DFT results

Compound	Case	Theory	Remark	Result
α-quartz SiO₂(0001) surface with 9.7 F atoms/nm²	etch step (*O)2SiF2 + H2O(g) → (*O)SiF2(OH) + *OH (H2O breaking the Si-O back bond), 1.44 nm² cell	r2SCAN+rVV10	not checked against measurements	adsorption energy before reaction (negative if bound) -0.36 eV; reaction energy (from the separated reactants to the product) -0.22 eV
Cl-covered Si(001)-2×1 with rebonded SB steps	reaction SiH4(g) + Cl* → H* + SiH3Cl(g) (exchange with a surface group; the two bonds swap partners) at a surface Si atom that is rebonded to a step, 4.73 nm² cell	HSE06-D3(BJ)//r2SCAN+rVV10	not checked against measurements	adsorption energy before reaction (negative if bound) -0.32 eV; reaction energy (from the separated reactants to the separated products) 0.02 eV; reaction energy (from the separated reactants to the adsorbed products, before desorption) -0.15 eV; desorption energy of the gaseous product 0.16 eV